crystal; symmetry; case; theory; remark; result
initially bare α-Al2O3(0001), after replacing 7.3 O per nm² by 2 Cl each; -; reaction O(surface) + 2 HCl(g) → 2 Cl(surface) + H2O(g), 1.37 nm² cell; RPBE//r2SCAN+rVV10; "not checked against measurements; a rebuilt layer, which a real surface needn't reach"; "average ΔE of reaction over the coverage range from zero to the present coverage -0.28 eV; mean energy change of the reaction on going from 5.1 nm⁻² to this coverage 0.69 eV"
ruthenium (Ru); Fm-3m; intrinsic stacking fault (ISF) on (111), 3% tensile strain normal to the plane, including the work done against the constant normal stress; r²SCAN; rough; expansion normal to the fault plane -0.10 Å
SiH2I adsorbed on I-precovered (6.3 nm⁻²) Si-terminated CoSi2(111); -; lateral cell area: 1.12 nm²; r2SCAN+rVV10//rev-vdW-DF2; the same calculation in rev-vdW-DF2 missed its lab check on clean surfaces; "reaction energy to form it from the gases SiH4, HI and H2 -1.24 eV; change in E_ads with respect to the pristine surface (positive = less strongly bound) 0.72 eV"
amorphous InGaZnO4 quenched at 270 K/ps; -; "O atom (neighbours Ga at 1.82 Å (which has 4 O), Ga at 1.86 Å (4 O), Zn at 1.98 Å (5 O); 3.28 Å from the defect) at an O vacancy (charge 0; the missing O was bonded to 2 In and 2 Zn; nearest metals In at 1.4 Å, Zn at 2.0 Å, Zn at 2.0 Å, Zn at 3.3 Å and Ga at 3.3 Å)"; r²SCAN; "such values missed their lab check; a learned potential made the glass; the structure isn't a minimum in HSE06; includes a lasting rearrangement of the glass"; "C_Q(¹⁷O) 4.53 MHz; quadrupole asymmetry parameter η 0.68"
otherwise H-passivated Ge(111) surface; -; reaction Cl* + H* → HCl(g) (recombinative desorption) at two neighbouring top atoms (Ge-Cl and Ge-H), lateral cell area of 1.25 nm²; RPBE//r2SCAN+rVV10; not checked against measurements; reaction energy to the separated products 1.65 eV
C3H6NO3⁻ binding to [Al(H2O)6]³⁺ in water to give [Al(C3H6NO3)(H2O)4]²⁺ with release of 2 H2O; -; ligand, in any protonation state: L-serinate; r2SCAN-D4/SMD//B3LYP-D4 with 12 explicit outer waters; "the same calculation in ωB97M-V/SMD missed its lab check; the method's mean absolute error on like measurements is 1.9 log units"; log10 K_assoc at T = 25 °C 6.5
e + SiF3(O2CH) → SiF2(O2CH)⁻ + F (gas-phase dissociative attachment, rearranged anion); -; -; ωB97M-V//ωB97X-D3(BJ); not checked against measurements; thermodynamic threshold energy at 0 K 4.17 eV
NH3 adsorbed on the β-Si3N4(0001) surface bearing 6.0 F and 6.0 NH groups per nm²; -; undissociated, 0.67 molecules/nm²; RPA@PBEsol//r2SCAN+rVV10; not checked against measurements; adsorption energy E_ads (negative = exothermic) -0.34 eV
cleavage of the Nb–O bond by HF in water for the NbO(OH)2-ONbO(OH)2 cluster model of Nb2O5; -; 1 M etchant, 3 more waters treated explicitly, bond from the metal to the incoming group forms first; ωB97M-V/C-PCM//B3LYP-D4; "this method missed its lab check; a lower path may exist; the metal has fewer neighbors than in many solids, so may react far more easily than its film; the metal may hold too few waters; ωB97M-V's barriers on metals are below measured ones; forms with a further bridge, which can be much lower, were left out"; "ΔG‡ at 25 °C (maximum rise in G from the reactants or any prior on- or off-path minimum) 89.4 kJ mol⁻¹; log10 of the Eyring rate constant per bond (s⁻¹) at 25 °C and 1 M etchant -2.9"
Si27C18O45H54 supercell representing low-k OSG (SiCOH) with 2 terminal methyls per 3 Si; -; reaction Si-CH3 + H2 → Si-H + CH4 of one molecule with one Si-CH3 bond, attack on Si bonded to 3 O and 1 C, cleaving one 1.83 Å bond to C that carries 3 H and 1 Si, at 110°, 111° and 113° to that bond, site chosen for low TS energy; PBE0-D3(BJ) on r2SCAN+rVV10 geometries; the glass is a bond-switching model; "theoretical Eg(Γ) before the molecule arrives 7.88 eV; theoretical Eg (supercell, Γ, pre-reaction complex) 7.92 eV; theoretical zone-centre energy gap of the cell at the reaction's saddle point 6.50 eV; theoretical Eg (supercell, Γ, product state) 7.89 eV"
the gas-phase reaction MgEt2 + H2O → MgEt(OH) + C2H6; -; -; ωB97M(2)//PBE0-D3(BJ); not checked against measurements; 298 K reaction enthalpy -153.5 kJ mol⁻¹
a-HfO2 surface, F surface density 6.7 nm⁻²; -; reaction Hf* + 4 F* + CH4(g) → Hf vacancy + HfF3(CH3)(g) + HF(g) at a top Hf atom (originally bonded to 5 F and 1 O), A = 1.19 nm² per surface cell; ωB97M-V//r2SCAN+rVV10; "r2SCAN+rVV10 missed its lab check on which materials etch; one patch of a glass that a learned potential made; the surface is metastable, as it has a lower form"; overall reaction energy per removed atom 6.69 eV
clean copper (111) surface; -; "RuO4 adsorbed on a full inhibitor layer of acetylacetone (enol) (bound by Hacac → C5H7O2* + ½ H2; 2.7 per nm²), slab cell with a surface area of 1.48 nm²"; optB88-vdW//r2SCAN+rVV10; "not checked against measurements; the inhibitors move aside, over an unknown barrier"; adsorption energy of the intact molecule, negative when bound -3.15 eV
bare TiN(100) surface; -; "reaction AlMe3 → C3H8Al* + H* (by C-H scission, on the surface's metal atoms; AlMe3 = trimethylaluminium), slab cell with a surface area of 1.16 nm²"; rev-vdW-DF2//r2SCAN+rVV10; r2SCAN+rVV10 missed its lab check on barriers; "ETS − EIS, with the adsorbed state as initial state (IS) 1.90 eV; ΔETS (vs. separated reactants) 0.10 eV"
ZrF4 (β polymorph), (100) surface; -; reaction Zr* + 4 F* + CH4(g) → Zr vacancy + ZrF3(CH3)(g) + HF(g) at a top Zr atom (originally bonded to 6 F), A = 1.54 nm² per surface cell; rev-vdW-DF2//r2SCAN+rVV10; r2SCAN+rVV10 missed its lab check on which materials etch; overall reaction energy per removed atom 4.90 eV
Ga2O3 (amorphous); -; O atom (neighbours Ga at 1.87 Å (which has 4 O), Ga at 1.89 Å (5 O), Ga at 2.07 Å (6 O), Ga at 2.32 Å (5 O)), no defects, quench #4, broadening = 1 eV, energy calibrated to expt. ZnO peak; LAK with a full core hole on r2SCAN geometries; "not checked against measurements; a learned potential made the glass"; "O K-edge XAS peak cross-section (1st of 3 peaks) 1.24 Mb; O K-edge XAS intensity at the top of peak 2 of 3 (as a cross section) 0.75 Mb; O K-edge absorption cross section at the 3rd of 3 peaks 0.83 Mb"
the gas-phase dissociative ionization e⁻ + Mo(PH3) → Mo + PH3⁺ + 2 e⁻; -; -; PBE0-D3(BJ)//ωB97X-D3(BJ); "not checked against measurements; a species has a lower, rearranged form"; thermodynamic threshold energy at 0 K 9.94 eV
Mn + Pb system (two neutral atoms in free space); -; lowest electronic state found, interaction energy divided by the bare nuclear Coulomb repulsion; scalar-relativistic r2SCAN; not checked against measurements; "screening function Φ(R = 0.8 Å) 0.0128; screening function Φ(R = 0.9 Å) 0.00899"
TaF5 + AlCl3 → TaClF4 + AlCl2F (gas-phase ligand exchange); -; -; ωB97X-D3(BJ); -; "change in entropy from reactants to products at 298 K and 1 bar 16.4 J/(mol K); vibrational zero-point term in ΔrH 0.2 kJ mol⁻¹"
In-Ga-Zn oxide (amorphous, 5:1:3 metal atomic ratio); -; O atom (neighbours Zn at 1.96 Å (which has 4 O), Zn at 2.02 Å (5 O), In at 2.13 Å (6 O), In at 2.16 Å (6 O)), non-defective cell, melt-quench realization 2; r²SCAN; "not checked against measurements; a learned potential made the glass"; initial-state contribution to the O 1s binding energy shift from the average over O atoms in the defect-free film -0.16 eV
amorphous In-Ga-Zn oxide (In:Ga:Zn = 3:1:1); -; "In atom (neighbours O at 2.09, 2.13, 2.17, 2.18, 2.21 and 2.55 Å; nearest metal In at 3.13 Å; 5.32 Å from the defect) at an O vacancy (charge +1; the missing O was bonded to 4 In; nearest metals In at 2.1 Å, In at 2.2 Å, In at 2.5 Å, In at 2.6 Å and In at 3.6 Å)"; r²SCAN; "a learned potential made the glass; the structure isn't a minimum in HSE06; this form is never the stable one in HSE06"; "s-orbital spin population in the atom's PAW sphere 0.002 electrons; p-orbital spin population in the atom's PAW sphere 0.001 electrons; l = 2 spin population in the atom's PAW augmentation sphere 0.000 electrons"
interstitial B at the metastable form of the Σ5 (310)[001] symmetric tilt grain boundary in θ-CuAl2; -; most stable site, one solute atom per 0.91 nm²; r²SCAN; -; "shortest B–Al interatomic distance involving the solute 2.11 Å; shortest B–Cu interatomic distance involving the solute 2.41 Å; Voronoi volume of the B solute 12.0 Å3"
Si(001)-(2×1) with all other surface sites capped by H; -; reaction SnCl4(g) → SnCl3* + Cl* (dissociative adsorption) at neighbouring atoms of two dimers in one row (bare Si and bare Si), lateral cell area of 2.36 nm²; r2SCAN+rVV10; -; "new Sn-Si bond length in the product 2.59 Å; new Cl-Si bond length in the product 2.08 Å"
indium-doped wurtzite AlN (8.33% of cation sites) with dopants filling consecutive basal planes in turn; -; fully relaxed Al44In4N48 supercell; r²SCAN; not checked against measurements; "a-axis lattice parameter 3.141 Å; c-axis lattice parameter 5.052 Å"